Calculated properties

| Compound | Case | Theory | Remark | ¹³⁹La isotropic hyperfine coupling constant [MHz] | Anisotropic ¹³⁹La hyperfine coupling constant b (A∥ = a + 2b) [MHz] |
|---|---|---|---|---|---|
| A-lanthanum oxide | Sb replacing La, charge -1, spin 1/2, about Cs symmetry, nucleus: La with 7 O at 2.36 to 2.79 Å, 3.48 Å from the atom with the most spin, mean of 2 alike | DD-PBE0 on HSE06 geometries | this charge is never the stable one; the isotropic part lacks core polarization | 5.86 | 4.27 |